DFT results

* P42/nmc ZrO2 (100)/Fm-3m GeTe (110), fit 2: r2SCAN+rVV10 with HSE06 band edges valence band discontinuity ΔEv (positive if higher in ZrO2) -3.99 eV, conduction band discontinuity ΔEc (positive if higher in ZrO2) 1.42 eV